Computed values

Compound	Space group	Method	Remark	Formation energy [eV/atom]
RbCd$_{4}$P$_{2}$As	R-3m	SCAN	doubtful: it includes the strain energy of another functional's geometry	-0.28